Relaxed structures from a DFT study of a Si vacancy near the interface of Si3N4 on Si(111)

They can include metastable forms and reference structures, such as a clean host or a free molecule. Learned potentials proposed many of the starting structures, and made any amorphous part.

A periodic cell (H50N166Si343), relaxed in HSE06:
559
Lattice="11.5491 13.3358 0 -11.5491 13.3358 0 -0.9832 0.6514 26.3475" pbc="T T T"
Si 1.608 3.389 0.487
Si -4.111 6.504 0.452
Si -0.403 6.683 0.47
Si 1.614 16.725 0.49
Si -4.11 19.838 0.453
Si -0.399 20.021 0.461
Si 3.613 6.921 0.567
Si 3.617 20.26 0.556
Si -5.861 10.201 0.703
Si 1.783 10.181 0.66
Si 5.69 10.203 0.716
Si -0.321 13.649 0.726
Si 11.224 13.651 0.726
Si -6.264 16.935 0.701
Si 5.284 16.937 0.703
Si 1.783 23.519 0.651
Si -8.06 13.523 0.766
Si 3.493 13.524 0.773
Si -2.225 10.234 0.929
Si -2.227 23.57 0.927
Si -2.203 3.387 0.995
Si -2.199 16.722 0.992
Si -4.061 13.517 1.142
Si 7.488 13.521 1.148
Si 1.645 5.686 1.185
Si 1.652 19.025 1.173
Si -0.229 8.997 1.267
Si -0.23 22.334 1.255
Si 7.479 8.848 1.393
Si -4.071 8.851 1.389
Si -7.863 9.1 1.447
Si 3.687 9.098 1.457
Si -9.975 12.397 1.488
Si -6.084 12.397 1.529
Si 1.578 12.397 1.495
Si 5.468 12.403 1.549
Si -6.1 19.097 1.523
Si 5.449 19.101 1.522
Si -2.218 5.667 1.597
Si -8.066 15.724 1.553
Si 3.49 15.723 1.569
Si -4.281 15.812 1.596
Si 7.264 15.815 1.607
Si -2.214 19.001 1.588
Si -0.223 2.414 1.714
Si -0.219 15.748 1.713
Si -2.113 12.423 1.795
Si 9.434 12.423 1.797
Si 1.681 19.034 3.649
Si 1.668 5.694 3.668
Si -0.221 9.019 3.726
Si -0.227 22.35 3.712
Si -4.101 8.988 3.792
Si 7.447 8.979 3.796
Si 3.638 9.054 3.819
Si 3.634 22.391 3.807
Si -2.196 5.726 3.938
Si -9.928 12.397 3.859
Si -6.073 12.4 3.862
Si 1.63 12.4 3.868
Si 5.482 12.412 3.89
Si -8.012 15.729 3.891
Si 3.554 15.73 3.914
Si -4.166 15.755 3.931
Si 7.382 15.763 3.945
Si -2.194 19.05 3.924
Si -6.038 19.084 3.884
Si 5.515 19.092 3.886
Si -0.254 2.39 4.024
Si -0.245 15.722 4.022
Si -2.123 12.395 4.076
Si 9.42 12.393 4.078
Si 1.697 7.905 4.545
Si 1.694 21.243 4.529
Si 3.566 4.618 4.625
Si -2.15 7.966 4.634
Si 7.419 11.248 4.601
Si -7.985 11.273 4.602
Si -4.131 11.257 4.591
Si 3.57 11.273 4.617
Si -6.083 14.617 4.647
Si -0.215 17.976 4.627
Si 3.572 17.963 4.63
Si -2.149 21.285 4.62
Si -0.232 4.637 4.659
Si -6.024 7.964 4.676
Si 5.525 7.952 4.683
Si -0.216 11.216 4.694
Si -9.89 14.596 4.737
Si -2.221 14.644 4.744
Si 1.669 14.599 4.747
Si 5.482 14.628 4.711
Si 9.324 14.644 4.746
Si -4.13 17.961 4.703
Si 7.42 17.971 4.715
Si -0.223 24.544 4.682
Si 1.697 7.905 6.944
Si -7.976 11.277 6.945
Si 1.691 21.249 6.925
Si -0.26 4.619 7.027
Si 5.515 7.944 7.037
Si -6.037 7.968 7.029
Si -2.176 7.969 7.004
Si -4.154 11.295 6.966
Si -0.241 11.281 7.036
Si 3.583 11.273 6.962
Si 7.4 11.274 6.976
Si -6.076 14.608 6.974
Si -7.967 17.924 7.012
Si -4.109 17.942 7.045
Si 3.592 17.946 7.02
Si -0.227 17.963 6.983
Si -2.175 21.27 6.985
Si -0.251 24.602 7.022
Si -4.109 4.629 7.058
Si -9.895 14.607 7.082
Si -2.226 14.628 7.092
Si 1.668 14.615 7.094
Si 5.5 14.628 7.062
Si 9.321 14.622 7.093
Si 1.684 10.142 7.728
Si -2.215 10.214 7.733
Si -2.211 23.503 7.714
Si 1.677 23.481 7.712
Si -0.24 6.842 7.769
Si 3.611 6.786 7.813
Si -4.114 6.857 7.795
Si -6.063 10.202 7.796
Si 5.489 10.177 7.804
Si -7.963 13.471 7.784
Si -4.191 13.521 7.832
Si -0.276 13.527 7.85
Si 3.598 13.472 7.803
Si -6.022 16.799 7.812
Si -2.151 16.86 7.804
Si -4.11 20.16 7.795
Si -0.231 20.168 7.76
Si 3.604 20.155 7.801
Si -0.284 26.846 7.836
Si -2.194 3.504 7.863
Si 1.65 3.508 7.852
Si 7.392 13.487 7.866
Si 1.663 16.856 7.853
Si 5.533 16.855 7.862
Si -2.228 23.49 10.037
Si 1.671 23.516 10.036
Si -4.125 6.863 10.142
Si -0.248 6.872 10.116
Si 1.692 10.148 10.052
Si -2.269 10.345 10.058
Si -8.014 13.437 10.12
Si 3.597 13.464 10.136
Si -4.128 20.108 10.146
Si -0.201 20.184 10.111
Si -2.206 3.487 10.238
Si 1.637 3.519 10.229
Si 3.689 6.663 10.183
Si -6.063 10.225 10.159
Si 5.479 10.165 10.168
Si -11.857 13.541 10.206
Si -0.295 13.58 10.224
Si -4.423 13.783 10.193
Si -5.888 16.486 10.154
Si -2.029 16.925 10.154
Si 1.681 16.875 10.235
Si 5.579 16.86 10.248
Si 3.638 20.142 10.171
Si 7.367 13.478 10.26
Si -0.312 9.16 10.717
H -3.249 16.276 10.704
Si -0.259 22.427 10.718
Si 3.574 8.944 10.836
Si -7.995 9.048 10.834
Si -4.111 9.112 10.837
Si -7.955 15.648 10.836
Si 3.63 15.7 10.836
Si -4.13 22.357 10.842
Si -2.192 5.753 10.868
Si 9.329 12.348 10.883
Si -9.925 12.378 10.874
Si 1.659 12.381 10.882
Si -2.35 12.619 10.892
Si -2.14 19.124 10.889
Si 1.677 5.76 11.012
Si 1.704 19.11 11.02
Si -0.29 2.433 11.114
Si 5.44 12.349 11.111
Si -6.146 12.409 11.102
Si -0.223 15.799 11.14
Si -5.894 18.814 11.092
Si 5.561 19.081 11.108
Si 7.446 15.683 11.162
Si -0.305 9.108 13.004
Si -0.305 22.399 13.006
Si 3.466 9.027 13.147
Si -7.927 15.666 13.144
Si 3.589 15.695 13.133
Si 3.456 22.383 13.146
Si -2.204 5.809 13.188
Si -4.164 9.097 13.155
Si 9.356 12.335 13.207
Si -9.91 12.449 13.21
Si -2.234 12.434 13.221
Si 1.653 12.453 13.219
Si -2.211 19.089 13.221
Si -4.168 22.397 13.161
Si 1.767 5.796 13.401
Si 1.767 19.146 13.411
Si -0.31 2.567 13.547
Si -6.186 12.319 13.54
Si 5.38 12.315 13.546
Si -5.945 19.018 13.547
Si 7.458 15.64 13.636
Si -0.333 15.914 13.589
Si 5.59 19.081 13.553
Si -2.199 8.052 13.874
Si -0.236 11.286 13.888
Si -2.206 21.349 13.887
Si -0.224 24.578 13.891
Si -6.127 8.105 13.994
Si 5.422 8.061 13.99
Si 7.427 11.235 14.011
Si -4.13 11.266 14.008
Si -9.891 14.706 14.025
Si 1.648 14.706 14.036
Si 1.509 8.062 14.063
Si -7.909 17.793 14.097
Si 3.642 17.823 14.089
Si 1.514 21.402 14.077
Si -0.265 5.032 14.199
Si -8.184 11.121 14.16
Si 3.377 11.108 14.167
Si -0.253 18.37 14.235
Si -3.921 4.654 14.334
Si 9.523 14.393 14.293
Si 5.308 14.55 14.337
Si -2.046 14.426 14.448
Si -6.269 14.5 14.435
Si -3.93 17.987 14.456
Si -4.166 15.586 14.852
H 7.602 11.04 15.482
H -3.958 11.075 15.481
N -1.881 8.217 15.593
N 5.368 8.649 15.621
N -6.168 8.725 15.61
N 0.152 11.207 15.624
N -1.877 21.552 15.597
N 0.137 24.558 15.626
N -9.637 14.802 15.739
N 1.96 14.789 15.739
N -8.016 17.186 15.701
N 3.539 17.216 15.691
N -0.557 5.868 15.811
N 1.027 8.419 15.787
N 3.004 10.433 15.808
N -8.556 10.465 15.806
H 7.11 15.465 15.799
N -0.533 19.212 15.849
N 1.029 21.776 15.796
N -1.621 13.545 15.917
N 9.835 13.578 15.853
N -3.461 4.793 16.026
H -2.182 9.111 15.966
H -2.202 22.438 15.97
N -6.853 14.49 16.141
N 4.783 14.568 16.068
N -3.458 18.271 16.134
H 6.115 8.294 16.212
H -5.403 8.399 16.195
Si -0.434 7.609 16.306
Si 1.331 10.089 16.314
Si -8.242 15.557 16.342
Si 3.348 15.58 16.309
Si -0.428 20.962 16.319
Si 1.325 23.45 16.318
H -10.052 14.112 16.368
H 1.548 14.113 16.384
Si -1.841 5.006 16.636
Si -7.245 9.599 16.619
Si 4.307 9.552 16.626
N -4.443 15.663 16.605
H -0.337 16.5 16.636
H -0.299 3.184 16.668
Si -0.539 12.362 16.695
Si -1.82 18.372 16.691
Si -0.592 25.732 16.66
N 7.165 15.57 16.809
N -1.302 16.726 16.845
N -1.271 3.392 16.858
Si -2.73 13.321 17.227
Si 8.759 13.364 17.198
N -4.465 13.049 17.264
N 7.041 13.006 17.269
Si -5.574 14.537 17.328
Si -4.454 17.299 17.268
Si 7.11 17.265 17.259
Si -7.537 17.716 17.289
Si 4.035 17.727 17.28
Si 5.945 14.481 17.376
H 3.24 7.615 17.526
H -3.366 7.903 17.532
N -5.937 17.936 17.538
N 5.64 17.939 17.507
H 3.244 20.986 17.499
H 3.527 12.407 17.584
H -8.021 12.485 17.591
H -3.347 21.135 17.552
H 1.99 5.431 17.689
N -6.32 10.599 17.665
N 5.231 10.553 17.677
N -1.84 11.882 17.704
N 0.687 13.039 17.747
N -10.906 13.055 17.727
H 2.013 18.784 17.663
N -1.886 25.246 17.666
N 3.667 8.497 17.8
N 3.671 21.863 17.784
N -8.321 16.212 17.912
N 3.268 16.21 17.89
N 2.933 5.531 18.042
N -0.707 8.155 18.041
N 0.996 10.392 18.019
Si -4.926 11.535 18.029
Si 6.62 11.495 18.036
N 2.95 18.868 18.035
N 0.996 23.744 18.018
N -1.99 5.819 18.148
N -0.703 21.501 18.05
H -11.248 13.886 18.201
H 0.344 13.876 18.209
N -1.906 19.129 18.235
Si -1.903 2.713 18.287
Si -1.908 16.052 18.29
Si -2.278 7.446 18.388
N -2.163 14.378 18.44
N 9.386 14.375 18.433
Si -2.249 20.754 18.433
N -3.7 10.376 18.533
N 7.859 10.354 18.53
N 3.236 12.134 18.516
N -8.327 12.172 18.506
N -3.372 3.612 18.64
N -3.398 16.915 18.638
Si -9.991 11.943 18.704
Si 1.575 11.914 18.722
H -1.513 5.378 18.924
H -1.291 18.749 18.944
Si 0.091 9.331 19.04
N -6.376 14.812 19.006
N 5.134 14.761 19.015
Si 0.093 22.686 19.038
Si -2.303 24.552 19.14
H 0.145 3.519 19.157
Si 4.467 11.137 19.18
Si -7.087 11.178 19.167
Si -2.3 11.2 19.164
H 0.158 16.842 19.15
Si -7.109 8.395 19.294
Si 4.447 8.374 19.307
N -0.597 2.891 19.432
N -5.419 8.118 19.371
N -0.599 16.235 19.428
N -5.41 21.446 19.379
N -5.655 12.093 19.467
N 5.895 12.055 19.481
H -4.212 14.411 19.542
H 7.331 14.416 19.538
Si -7.768 15.9 19.458
Si 3.773 15.895 19.452
Si -4.207 9.26 19.672
Si 3.087 18.92 19.744
Si -4.195 22.587 19.682
Si 3.086 5.574 19.752
Si 8.689 14.003 19.941
H 1.665 15.039 19.929
H -9.897 15.11 19.922
N -3.074 7.784 19.987
N -1.201 10.137 20.019
Si -2.857 14.002 19.953
N -3.063 21.121 20.011
N -1.197 23.499 20.006
N 3.708 20.474 20.14
Si -3.756 4.176 20.173
N 3.715 7.121 20.156
Si -5.946 13.612 20.155
Si 5.586 13.573 20.167
Si -3.752 17.506 20.174
N -4.935 5.417 20.294
N -7.413 9.83 20.253
N 4.135 9.804 20.272
N -2.945 12.327 20.326
N 8.595 12.328 20.314
N -7.475 17.502 20.279
N 4.071 17.502 20.271
N -4.928 18.751 20.295
N 1.19 22.345 20.35
N 1.19 8.994 20.354
N -10.037 11.972 20.438
N 1.535 6.104 20.542
Si -4.715 7.018 20.469
N 1.518 11.951 20.452
N -9.089 15.316 20.502
N 2.457 15.318 20.498
N 1.533 19.448 20.534
Si -4.707 20.35 20.48
Si 2.21 7.684 20.835
H -2.468 7.888 20.805
Si 2.205 21.031 20.826
H -2.47 21.234 20.839
N -2.263 4.523 20.933
N -2.263 17.852 20.937
Si -1.175 3.157 21.003
Si -1.169 16.495 21.005
N -4.339 9.936 21.212
N 7.209 9.934 21.217
N -7.166 12.979 21.248
N -2.37 15.153 21.156
N 9.171 15.152 21.152
N -4.769 16.577 21.238
N 6.774 16.573 21.228
Si -6.032 17.752 21.226
Si 5.512 17.751 21.223
N 4.38 12.945 21.267
Si 1.368 10.473 21.38
Si 1.37 23.831 21.367
Si -8.769 12.523 21.603
Si 2.778 12.501 21.624
N -4.963 13.995 21.565
N 6.575 13.986 21.562
Si -3.8 11.544 21.717
Si 7.747 11.546 21.712
N 0.331 3.913 21.785
Si -1.332 10.088 21.794
N 0.338 17.252 21.784
Si -1.327 23.443 21.782
Si 0.667 5.571 21.906
Si 0.671 18.912 21.902
Si 3.774 9.642 22.038
Si -7.775 9.657 22.019
Si -3.928 15.302 21.976
Si 7.613 15.296 21.968
N -5.011 7.354 22.143
Si -9.46 15.296 22.21
Si 2.091 15.294 22.209
N -5.01 20.69 22.15
N -8.796 10.947 22.323
N 2.747 10.927 22.344
N 2.727 8.259 22.382
N 2.728 21.608 22.371
Si -2.113 5.035 22.524
N -0.835 6.203 22.529
Si -4.941 8.977 22.54
N 0.154 10.425 22.525
Si -2.111 18.371 22.523
N -0.833 19.543 22.523
Si -4.939 22.312 22.547
N 0.158 23.777 22.517
N -2.422 11.159 22.606
Si -6.052 13.146 22.558
Si 5.498 13.137 22.57
N -2.421 24.505 22.599
N -1.936 8.691 22.765
N -9.109 13.678 22.767
N 2.439 13.675 22.768
N -1.929 22.037 22.753
N -6.347 18.322 22.874
N 5.199 18.321 22.872
N -5.015 11.893 22.995
N 6.54 11.89 23.005
H 2.604 5.479 23.115
N 5.087 9.55 23.067
N -6.465 9.554 23.051
H 2.612 18.827 23.104
N -10.937 15.258 23.187
N 0.617 15.26 23.188
N -3.482 5.511 23.323
N 1.686 5.882 23.287
N -8.206 16.03 23.256
N 3.345 16.028 23.253
N -3.479 18.847 23.323
N 1.693 19.227 23.279
N -1.597 3.608 23.399
Si -5.08 6.112 23.388
N -1.588 16.947 23.401
Si -5.078 19.446 23.392
Si 0.1 3.522 23.485
Si 0.109 16.861 23.486
Si -1.06 20.813 23.65
Si -1.064 7.47 23.66
N -3.725 15.241 23.672
N 7.815 15.24 23.666
Si 1.972 7.539 23.778
Si -2.643 9.916 23.794
Si 1.978 20.886 23.768
Si -2.637 23.259 23.785
N -6.574 13.908 24.006
N 4.973 13.906 24.012
Si -8.24 14.414 24.027
Si 3.309 14.412 24.03
Si -7.141 17.187 24.005
Si 4.405 17.188 24.005
N 0.426 8.201 24.142
N -4.263 9.535 24.075
Si -5.602 10.657 24.058
Si 5.954 10.655 24.07
N 0.43 21.547 24.131
N -4.253 22.871 24.078
Si 0.189 9.936 24.184
Si 0.193 23.282 24.173
Si -2.421 2.669 24.586
Si -5.181 14.861 24.559
Si 6.364 14.863 24.561
Si -2.412 16.007 24.587
N -1.379 10.156 24.916
Si -10.953 15.05 24.895
Si 0.601 15.052 24.897
N -5.936 16.318 24.879
N 5.608 16.319 24.883
N -1.374 23.5 24.907
Si -3.188 5.701 25.005
H 3.898 7.982 24.968
H -9.526 11.198 24.963
H 2.02 11.188 24.969
Si -3.181 19.039 25.003
H 3.903 21.329 24.957
N -1.862 6.87 25.138
N -1.857 20.212 25.129
N 0.633 3.491 25.157
N -4.807 6.452 25.153
N 2.963 7.647 25.174
H -6.599 12.249 25.211
H 4.958 12.25 25.222
N 0.641 16.828 25.159
H -5.251 16.992 25.217
H 6.292 16.992 25.224
N -4.803 19.786 25.154
N 2.97 20.99 25.163
N -1.191 1.473 25.35
N 1.128 10.823 25.274
H -1.417 11.082 25.32
H -8.159 18.907 25.319
H 3.385 18.906 25.318
N 1.133 24.165 25.266
H -1.413 24.427 25.31
N -6.483 11.248 25.37
N 5.074 11.25 25.383
N -9.382 14.329 25.379
N 2.171 14.33 25.384
N -1.183 14.81 25.35
N -7.658 18.031 25.391
N 3.886 18.029 25.392
N -3.004 4.036 25.596
H -3.879 13.316 25.605
H 7.669 13.324 25.61
N -2.993 17.374 25.594
H -3.398 11.267 25.838
H 8.146 11.269 25.837
N -4.471 14.094 25.861
N 7.077 14.103 25.866
